First-principles data

ordered Sn0.25Si0.75O2 (C2/m); PBE; me*: 0.35 m_e
CdPbS2 (P3m1), under an applied pressure of 1 GPa; PBE; me*: 0.41 m_e
ordered LiTa0.5Nb0.5O3 (R-3); PBE+U; me*: 0.61 m_e
ordered Cd0.5Zn0.5Se0.75Te0.25 (Pm); vdW-DF; me*: 0.06 m_e
ordered AlSe0.5S0.5 (R3m), under an applied pressure of 3 GPa; LDA; me*: 0.38 m_e
LiF, -0.8% [001] uniaxial strain; WC; me*: 0.89 m_e
WMo3Te8 (Pmm2), +1% uniaxial strain along [100]; rev-vdW-DF2 (remark: doubtful); me*: 0.51 m_e
α-quartz SiO2, +1.2% equibiaxial strain in (0001); PBE; me*: 1.76 m_e; vs measured: SiO2 (amorphous): electron mass 0.5 m_e (film, tunnelling effective mass, thermally grown thin oxide, Fowler-Nordheim tunnelling)
ordered In0.25Sc0.25Al0.5N (P3m1); rVV10; me*: 0.27 m_e
Mo2SSe3 (P3m1); rSCAN; me*: 0.71 m_e
ZnLiPO4 (I-4), +2% [001] uniaxial strain; PBE; me*: 0.53 m_e
ordered Mg0.5Zn0.5O (R3m), +2.4% equibiaxial strain in (0001); r²SCAN+D3(BJ)-ATM; me*: 0.27 m_e
Ga2InScO6 (R3), +2.25% equibiaxial strain in (0001); r2SCAN; me*: 0.30 m_e
tetragonal WO3 (P4/nmm), +4.5% shear, axes [001] and [110]; PBE (remark: doubtful); me*: 0.25 m_e; vs measured: unstrained WO3 (P21/c): electron mass 0.9 m_e (298 K, approximate value)
GaAl3S6 (Cm); r2SCAN; me*: 0.48 m_e
ordered Cd0.25Zn0.75S0.5Se0.5 (Cmm2), +1.6% equibiaxial strain in (100); PBE; me*: 0.11 m_e
LiOH (P4/nmm), -2% equibiaxial strain in (001); r²SCAN+D4; me*: 0.68 m_e
CuAu-ordered GaAlAs2 (P-4m2), +3% uniaxial strain along [100]; PBE+D3(BJ); me*: 0.15 m_e
Hf3Zr3N4O6 (Cm), +0.75% shear strain between [001] and [100]; PBEsol; me*: 1.00 m_e
GaIn2ScO6 (R3), +2% [1-100] uniaxial strain; PBE; me*: 0.28 m_e
B2O3 (R-3c), +1% equibiaxial strain in (0001); r2SCAN; me*: 0.66 m_e
Rb2Se5 (P2_12_12_1); PBE (remark: doubtful: the k-points may have missed a band edge, or a crossing of bands); me*: 1.05 m_e
Ti2BiKO6 (P4/mmm), under an applied pressure of 10 GPa; PBEsol (remark: doubtful); me*: 0.66 m_e
Ge3Se2O4 (C2); LDA; me*: 0.30 m_e